We ran r2SCAN+rVV10 on a (100)-oriented tetragonal NiHfAs₂ surface (#129) (thickness t = 7.6 Å) and found that its N(E) within ~0.2 eV of EF is 0.724 states/eV per atom.

We ran HSE06 on the (0001) surface of Y2Pt6P (R-3m) (22.7 Å film) and found that its N(E) within ~0.2 eV of EF is 0.235 states/eV per atom.

When a (112̄0)-oriented rhombohedral Ti₃Ru₄Zn surface (#166) (thickness t = 10.7 Å) is calculated with HSE06, the N(E) within ~0.2 eV of EF is 0.419 states/eV per atom.

When a (100)-oriented tetragonal Zr₂Co₂Sn surface (#127) (thickness t = 10.6 Å) is calculated with HSE06, the N(E) within ~0.2 eV of EF is 0.469 states/eV per atom.

We ran HSE06 on a (110)-oriented tetragonal La₄YAu₅ surface (#123) (thickness t = 5.2 Å) and found that its N(E) within ~0.2 eV of EF is 0.891 states/eV per atom.

We ran r2SCAN+rVV10 on a (100)-oriented tetragonal LaRuCoB₂ surface (#119) (thickness t = 7.5 Å) and found that its N(E) within ~0.2 eV of EF is 0.488 states/eV per atom.

When a (010)-oriented orthorhombic W₄Mo₄Cr surface (#69) (thickness t = 9.3 Å) is calculated with HSE12s (remark: doubtful), the N(E) within ~0.2 eV of EF is 0.479 states/eV per atom.

We ran r2SCAN+SOC on CdSn2Te3 (I4/mmm) and found that its N(E) within ~0.2 eV of EF is 0.165 states/eV per atom.